First-principles data

* SrCaCrReO6 (F-43m): SCAN (remark: doubtful: it includes the strain energy of another functional's geometry) energy of mixing from Sr2CrReO6 and Ca2CrReO6 in the Fm-3m structure 2.583 meV/atom